Computed values

DFT-PBE run on Ni2SiAs [No. 11] finished: bulk modulus = 136 GPa
DFT-r2SCAN run on V4Ru3Ge [No. 229] finished: bulk modulus = 215 GPa
DFT-PBE run on Sn2GeO6 [No. 136] finished: bulk modulus = 181 GPa
DFT-r2SCAN run on ReCoOsIr5 [No. 129] finished: bulk modulus = 347 GPa